1. Ga1 La1 Se1 Te1 (Pm, no. 6), (2,2) superlattice: r²SCAN mean shortest distance from Se to any other atom 2.732 angstrom, mean shortest distance from Te to any other atom 2.863 angstrom
2. Pb1 S1 Se1 (P2/m, no. 10), (1,1) superlattice: HSE06 mean shortest distance from Se to any other atom 2.344 angstrom, mean shortest distance from S to any other atom 2.065 angstrom